Simulation summary

With r²SCAN with HSE06 band edges, we obtain for the interface between VSi2 and InAlAs2(110) (remark: this method failed a lab check: a barrier's change between two contacts on one III–V crystal; this method failed a lab check: a barrier's change between two nitrides or other such compounds on Si or Ge) an electron barrier of 0.534 eV and a hole barrier of 0.826 eV. With r²SCAN+rVV10, we obtain for P63/mmc Mg(0001) on P21/c LaTaO4(100) a shortest distance across of 2.04 Å and an interface dipole of 1.56 eV. Calculations on I4/mcm Zr2Ni(110) on R-3 CaPtF6(01-12) with r²SCAN+rVV10 (remark: this method failed a lab check: work of separation) yield a work of separation of 6.21 J/m². With r2SCAN meta-GGA, we obtain for ZrNi2Si3 [I4/mmm] a magnetic moment of 0.00 μB/atom. Calculations on Sr3GeO(100) on top of MgWO4(110) with r²SCAN+rVV10 with HSE06 band edges yield a valence offset (film less substrate) of 4.72 eV and a conduction offset (film less substrate) of 0.561 eV. With r²SCAN+rVV10, we obtain for V3Si(100) with a Pt2Ge3(001) overlayer a work of separation of 3.44 J/m², a shortest distance across of 2.41 Å and a contact potential of 0.954 eV. Calculations on Zr(0001)/Hf-terminated SrHfO3(010) with r²SCAN+rVV10 with HSE06 band edges yield an electron barrier of 1.40 eV. Calculations on CaMg2As2(0001) with an AlB2-type YSi2(10-11) overlayer with r²SCAN+rVV10 yield a shortest distance across of 2.44 Å and an interface dipole of 0.734 eV. Calculations on I-42d AgGaSe2(101) on P42/mnm TiO2(110) with r²SCAN+rVV10 yield a work of separation of 0.598 J/m², a shortest distance across of 1.94 Å and an interface dipole of 0.600 eV. Calculations on α-In2Se3 monolayer (octahedral In down) supported on NiSi2(111) with r²SCAN+rVV10 with HSE06 band edges (remark: the sheet didn't stay whole; this method failed a lab check: a barrier's change between two contacts, against spectra) yield an electron barrier of -0.368 eV and a hole barrier of 1.91 eV. Calculations on Fm-3m NaI(100) on Fm-3m CaTe(100) with r²SCAN+rVV10 with HSE06 band edges yield a valence offset (film less substrate) of -1.92 eV and a conduction offset (film less substrate) of 0.527 eV. With r2SCAN meta-GGA, we obtain for Zr6NiGa2 [P-62m] a density of 6.90 g/cm³, an energy above competing phases of 10 meV/atom, a cohesive energy of 5.39 eV/atom and a states at Fermi level of 1.07 per eV per atom. Calculations on Pb2ZrTiO6(100) [perovskite (110)] with a Si3Ge(110) [diamond structure (100)] overlayer, coincidence cell 2 with r²SCAN+rVV10 yield a shortest distance across of 1.63 Å. Calculations on Ga2AsP(100) [zincblende (110)] on top of cubic ZnS(110) with r²SCAN+rVV10 with HSE06 band edges yield a valence offset (film less substrate) of 1.46 eV and a conduction offset (film less substrate) of -0.182 eV. With r²SCAN+rVV10 with HSE06 band edges, we obtain for F-43m TiPtGe(100) on P-4m2 InGaP2(100) [zincblende (110)] a valence offset (film less substrate) of 0.411 eV and a conduction offset (film less substrate) of 0.135 eV. Calculations on DyNiSb(110) with a Rh(110) overlayer with r²SCAN+rVV10 yield a shortest distance across of 2.56 Å and an interface dipole of 1.09 eV.